Computed values

crystal, symmetry, method, remark, E_form [eV atom⁻¹]
AgCuHgSiTe4, I-4, r2SCAN+rVV10, -, -0.11
CdSnSiO5, C2/c, optB88-vdW, -, -2.15
Sc2S, P63/mmc, r2SCAN meta-GGA, -, -1.34
SrSn4Se2S3, Imm2, DFT (PBEsol), -, -0.78
Be2CuAlTe4, I-42m, HSE06 hybrid DFT, doubtful: it includes the strain energy of another functional's geometry, -0.48
Mo2VSi3, Amm2, r2SCAN+SOC, -, -0.24
HfPt2S6, R-3, rev-vdW-DF2, -, -0.89
Y6SbAs3Se2, C2, PET-OMat-S (machine-learned potential), -, -1.61
HfScInAl, I4/mmm, DFT (PBEsol), -, -0.35
Ni2PdIn, P4/mmm, DFT (PBEsol), -, -0.17
LiGaSeS, I212121, r2SCAN+rVV10, doubtful: it includes the strain energy of another functional's geometry, -1.14
RbBaAs, P63/mmc, HSE06 hybrid DFT, -, -0.86
MoTiSe2Te2, P2/m, MS0, doubtful: it includes the strain energy of another functional's geometry, -0.52
SrCa2Zn, P4/mmm, DFT-LDA, -, -0.10
SrGa6, P4/mmm, DFT-LDA, doubtful: it includes the strain energy of another functional's geometry, -0.28
CsKScInCl6, R3, PET-MAD-S 1.6 (machine-learned potential), -, -2.12
SrPd2GeP, I4mm, DFT-LDA, -, -0.85
ZnIn2SnP4, I-42m, DFT (PBEsol), -, -0.19
CuHg2GaTe2SeS, P1, vdW-DF-cx, doubtful: it includes the strain energy of another functional's geometry, -0.22
W3Cr, Pm-3n, DFT (PBEsol), -, 0.11
TaOCl2Br, C2/m, r2SCAN+D3(BJ), -, -1.98
MgCd4S2Se3, R3m, BLYP, -, -0.90
SrBiBO4, C2/m, SevenNet-l3i5 (machine-learned potential), -, -2.21
SnGe12Si3, P3m1, DFT-LDA, -, 0.04
Ba3SrCd2S6, Cm, DFT (PBEsol), -, -1.59
CsRb3TlBr5, P1, r2SCAN meta-GGA, -, -1.88
Ti3VC3N, R3m, DFT (PBEsol), -, -1.10
Sn3GeSi2, P-1, r2SCAN meta-GGA, -, 0.11
Ba4ZnCd, Cmmm, PET-OMat-S (machine-learned potential), -, -0.18
Li4OI2, I4/mmm, DFT (PBEsol), -, -1.59
ZrV3N4, I4/mmm, HSE06 hybrid DFT, doubtful: it includes the strain energy of another functional's geometry, -1.11
Sr2CaSe3, P-3m1, r2SCAN meta-GGA, -, -2.35